Ni(CH3N(CH3)CH2CHN(CH3)CH3)Cl2 adsorbed on the Al-terminated NiAl(100) surface by rev-vdW-DF2 (remark: some starts fell apart, so it may be short-lived) → shortest bond from adsorbate Ni to surface Al 2.36 Å, shortest bond from adsorbate Ni to surface Ni 2.71 Å, shortest bond from adsorbate N to surface Al 2.08 Å, shortest bond from adsorbate C to surface Al 2.12 Å, shortest bond from adsorbate Cl to surface Al 2.26 Å, longest C-N bond length within the adsorbate 1.54 Å